| formula | space group | method | mixing enthalpy with respect to C2/m Pb3S2I2 and C2/m Sn3S2I2 [meV/atom] |
|---|---|---|---|
| Sn2PbS2I2 | C2/m | HSE06 | -9.417 |